Simulation summary

[PBE+D3(BJ)] rutile SnO2 (P42/mnm), (001) surface, 8.0 Å film: CBM depth below vacuum = 5.80 eV [experimental value: SnO2 (P42/mnm): electron affinity = 4.9 eV]
[LAK] magnesium chromate(VI) (I41/amd), (110) slab, film 9.4 angstroms in thickness (remark: doubtful): CBM depth below vacuum = 5.92 eV
[HSEsol] ordered CdSe0.5Te0.5 (11-20) (P3m1), film 9.1 angstroms in thickness: CBM depth below vacuum = 3.99 eV
[DFT (PBE)] zinc-blende cadmium(II) sulfide (110) (F-43m), film 12.5 angstroms in thickness: CBM depth below vacuum = 4.52 eV [experimental value: CdS (P63mc): electron affinity = 4.5 eV (approximate value)]
[HSE06 hybrid DFT] ferroelectric orthorhombic zirconium oxide (100), film 8.0 angstroms in thickness (remark: doubtful: the cells may differ in a second way, such as a distortion that only some of them made, so their differences needn't come from the stated change): CBM depth below vacuum = 2.97 eV [experimental value: ZrO2 (phase not stated): electron affinity = 2.4 eV]
[DFT-LDA] Cu2O (Pn-3m), (111) surface, 12.2 Å film: CBM depth below vacuum = 4.24 eV [experimental value: Cu2O (cuprite, Pn-3m): electron affinity = 3.1 eV (300 K, approximate)]
[DFT (PBE)] ordered Cd0.5Zn0.5O (11-20) (R3m), film 6.7 angstroms in thickness: CBM depth below vacuum = 4.82 eV
[PBE+D3] sodium lanthanum oxide (110) (I41/amd), film 6.8 angstroms in thickness: CBM depth below vacuum = 1.70 eV
[DFT (PBE)] ordered AlP0.25As0.75 (010) (Cm), film 4.0 angstroms in thickness: CBM depth below vacuum = 3.72 eV
[HSE06@PBE] BeZn2S3 (11-20) (P3m1), film 3.7 angstroms in thickness: CBM depth below vacuum = 2.63 eV
[r2SCAN meta-GGA] SnGe2N4 (010) (P21/m), film 8.0 angstroms in thickness: CBM depth below vacuum = 5.48 eV
[DFT (PBE)] CuTe2Br (P21/c), (010) surface, 9.6 Å film: CBM depth below vacuum = 5.19 eV
[DFT (PBE)] BaCP2 (10-10) (R-3m), film 9.0 angstroms in thickness: CBM depth below vacuum = 3.33 eV
[r2SCAN meta-GGA] diamond-cubic Ge (Fd-3m), (111) surface, 16.6 Å film, hydrogen-capped: CBM depth below vacuum = 4.11 eV
[optB88-vdW] HfSSe (P2/m), sheet, 2 layers: CBM depth below vacuum = 5.39 eV
[PBE+D3] InSbSe2Te, sheet (remark: doubtful): CBM depth below vacuum = 5.01 eV